First-principles data

HSE06 run on tetragonal Pt4Au5 (I4/mmm), (110)-oriented surface, 6.0 Å film (remark: doubtful: it includes the strain energy of another functional's geometry) finished: γ_surf = 1.70 J/m2
HISS+SOC run on tetragonal Ta4NbC4 (I4/m), (001)-oriented surface, 8.9 Å film (remark: doubtful: it includes the strain energy of another functional's geometry) finished: γ_surf = 2.08 J/m2
r2SCAN run on hexagonal ZrTaAlC (P6_3mc), (10-10)-oriented surface, 8.2 Å film finished: γ_surf = 2.66 J/m2
PBEsol run on orthorhombic Sc3P (Pnma), (010)-oriented surface, 4.1 Å film finished: γ_surf = 1.64 J/m2
PBEsol run on cubic PdAl (P2_13), (110)-oriented surface, 6.9 Å film finished: γ_surf = 1.92 J/m2
PET-OMat-S (machine-learned potential) run on lacunar spinel V4GeSe8, (001)-oriented surface, 15.1 Å film finished: γ_surf = 0.19 J/m2
PET-OMat-S (machine-learned potential) run on tetragonal BaYCo4P4 (P4/mmm), (101)-oriented surface, 14.1 Å film finished: γ_surf = 0.99 J/m2
r2SCAN run on monoclinic LaRuSn (C2/m), (001)-oriented surface, 9.9 Å film finished: γ_surf = 0.78 J/m2
MEAM (force field) run on tetragonal CoCu8 (I4/mmm), (001)-oriented surface, 3.6 Å film finished: γ_surf = 1.39 J/m2
SG4 run on tetragonal Ta3In (P4/mmm), (110)-oriented surface, 9.6 Å film finished: γ_surf = 2.19 J/m2
HSE06 run on triclinic Ta2Mo9 (P-1), (100)-oriented surface, 15.5 Å film (remark: doubtful: it includes the strain energy of another functional's geometry) finished: γ_surf = 3.68 J/m2
HISS run on orthorhombic FeCo5Al6 (Cmmm), (010)-oriented surface, 6.0 Å film (remark: doubtful: it includes the strain energy of another functional's geometry) finished: γ_surf = 1.27 J/m2